Computed values

## CuAu-ordered Ga2SbAs [P-4m2], -0.8% biaxial strain in the (110) plane
MACE-MPA-0 (machine-learned potential) results
volume: 26.5 Å³/atom

## rhombohedral GaAlAsSb [R3m], +1% biaxial strain in the (10-10) plane
DFT-PBE results
volume: 27.3 Å³/atom